{"compound": "NaBa₄B₃N₆", "space_group": "No. 229", "method": "r2SCAN", "clamped-ion dielectric permittivity ε(∞)": 4.04, "ε_ionic": 12.5, "refractive index n": 2.01, "refractive index anisotropy (Δn)": 0.000, "below-bandgap Fresnel reflectance": 0.113, "α_e [Å³ per formula unit]": 29.8}